When C7H5BrO2 [#4] is calculated with DFT (LDA) (remark: doubtful: it includes the strain energy of another functional's geometry), the formation energy per atom is -0.28 eV atom⁻¹.